Simulation summary

MnP-type iron monosulfide in Pnma | r²SCAN+rVV10 | lead of parallel spins with both orders on one structure: -238.1 meV per magnetic atom | change of the lead of parallel spins for each 1% more volume: 9.61 meV per magnetic atom | size of the moments with parallel spins over that in the opposed order: 1.07 | share of the antiparallel order's lead that 1% more volume takes away: 4.0 % | lead of the antiparallel order, with both orders on one structure: 238 meV per magnetic atom
Fe2RhSi in R-3m | DFT-r2SCAN | lead of parallel spins with both orders on one structure: 154.9 meV per magnetic atom | change of the lead of parallel spins for each 1% more volume: -4.36 meV per magnetic atom | excess volume of parallel spins over the opposed order: -1.44 % | size of the moments with parallel spins over that in the opposed order: 1.04
wurtzite MnO in P63mc | r²SCAN+U | lead of parallel spins with both orders on one structure: -159.2 meV per magnetic atom | change of the lead of parallel spins for each 1% more volume: 8.17 meV per magnetic atom | size of the moments with parallel spins over that in the opposed order: 1.02
NiF3 in I41/a | r²SCAN+U | lead of parallel spins with both orders on one structure: 20.0 meV per magnetic atom | change of the lead of parallel spins for each 1% more volume: -0.03 meV per magnetic atom | excess volume of parallel spins over the opposed order: -0.01 % | size of the moments with parallel spins over that in the opposed order: 1.02